Ag$_{5}$Se$_{4}$ (101) (I4/m), 11.8 Å thick film by DFT-HSE06 => computed electronic band gap 0.00 eV
BiTeS$_{2}$O (101) (P4/nmm), 11.3 Å thick film by MACE-MPA-0 (machine-learned potential) => surface energy per unit area 0.25 J m⁻²